DFT results

PET-OMat-S (machine-learned potential) predicts that a 2D form of TaSSe (uniaxial ε = +2% along the shortest lattice translation) (remark: without LO-TO splitting) has a highest optical phonon frequency at Γ of 354 1/cm.
PET-OMat-S (machine-learned potential) gives Be₈ZrTa₃ [Fmmm] (remark: without LO-TO splitting) a highest optical phonon frequency at Γ of 702 1/cm.
PET-OMAD-S (machine-learned potential) gives CsKNa₂Hg₄P₄ [I4mm] (remark: without LO-TO splitting) a highest optical phonon frequency at Γ of 243 1/cm.
DFT (PBEsol) predicts that Zn2PbSe4 [I-42m] (remark: without LO-TO splitting) has a highest optical phonon frequency at Γ of 216 1/cm.
PET-OMat-S (machine-learned potential) predicts that Ta₇Ru [Im3̄m] (remark: without LO-TO splitting) has a highest optical phonon frequency at Γ of 180 1/cm.
DFT (PBEsol) gives InV₄NiSe₈ [F4̄3m] (remark: without LO-TO splitting) a highest optical phonon frequency at Γ of 354 1/cm.
PET-OMat-S (machine-learned potential) predicts that TiVCr₂N₄ [Pmmm] (remark: without LO-TO splitting) has a highest optical phonon frequency at Γ of 585 1/cm.
EAM (force field) predicts that Ag2Ni [P-3m1] (remark: without LO-TO splitting) has a highest optical phonon frequency at Γ of 207 1/cm.
MACE-MPA-0 (machine-learned potential) gives Be2Zn3S3Te2 [R3m] (remark: without LO-TO splitting) a highest optical phonon frequency at Γ of 526 1/cm.
PET-OMAD-S (machine-learned potential) gives Ta₂W₃Ga [Cmmm] (remark: without LO-TO splitting) a highest optical phonon frequency at Γ of 209 1/cm.
HSE06 hybrid DFT gives YPd₂Tl₃ [P6/mmm] (remark: without LO-TO splitting) a highest optical phonon frequency at Γ of 183 1/cm.
DFT (PBEsol) gives Ir₂Si [Fm3̄m] (remark: without LO-TO splitting) a highest optical phonon frequency at Γ of 393 1/cm.